First-principles data

orthorhombic RhCaSe3 (space group Cmcm, orthorhombic), ε_biax = +2% in the (001) plane by r2SCAN => distance from Rh to its farthest first-shell neighbor 2.538 Å, lattice strain Δd/d_0 of the (001) planes -1.553 %
orthorhombic Cu2Rh3Lu3Mg (space group Amm2, orthorhombic), ε_biax = -1.6% in the (001) plane by r2SCAN => distance from Rh to its farthest first-shell neighbor 2.891 Å, lattice strain Δd/d_0 of the (001) planes 1.817 %
orthorhombic Al5Ni2RhCo2 (space group Amm2, orthorhombic), ε_biax = -1% in the (010) plane by r2SCAN => distance from Rh to its farthest first-shell neighbor 2.897 Å, lattice strain Δd/d_0 of the (010) planes 0.590 %
ScRh4In3 (space group Pmmm), +1.5% uniaxial strain along [010] by r2SCAN => distance from Rh to its farthest first-shell neighbor 3.327 Å, strain averaged over the two transverse directions -0.491 %